Formula	Symmetry	Theory	Transverse wave speed c_T in a polycrystalline solid [km s⁻¹]	θ_D^el [K]
Ta2VB6	R-3m	DFT-r2SCAN	4.715	752.7